With r²SCAN ΔSCF on r²SCAN+rVV10 geometries, we obtain for a surface Ta atom (bonded to 5 N, and to O of the adsorbate; 0.7 Å below the adsorbate-free surface's top heavy atom; one of 2 alike) beside intact adsorbed Mo(CO)6 on clean, distorted cubic TaN(100) surface (surface coverage 0.65 nm⁻²) (remark: its lab check passed, but had no case like this; the thin slab distorts; the surface is metastable, as it has a lower form; the slab is probably too thin, so it may be 0.4 eV off) a Ta 4f7/2 chemical shift referenced to the substrate's own Ta 4f7/2 line of 0.08 eV, a Ta 4f7/2 XPS shift due to initial-state effects, measured from the substrate's own peak of -0.02 eV and a final-state term of ΔE_B(Ta 4f7/2) relative to the substrate peak of 0.10 eV.